Calculated properties

r2SCAN meta-GGA gives Fe₂AsBr [P6̄m2] a density of states within about 0.2 eV of the Fermi energy of 1.165 states/eV per atom, a mean Fermi speed of 1.957 10⁵ m/s, a spin polarisation near the Fermi level of -46.07 % and a highest spin moment of any atom of 2.758 Bohr magnetons.

r2SCAN meta-GGA predicts that a two-dimensional (2D) nanosheet of SnHgSeTe (strained +2.25% along both in-plane axes) has a computed band gap of 0.47 eV.

SCAN predicts that PtPdSn8 [C222] (+1% uniaxial strain along [100]) has a density of states within about 0.2 eV of the Fermi energy of 0.318 states/eV per atom.

DFT-LDA predicts that Ba$_2$BiNbO$_6$ (barium bismuth niobium oxide) [P4/mmm, tetragonal] (remark: doubtful: it includes the strain energy of another functional's geometry) has a formation energy per atom of -2.69 eV per atom.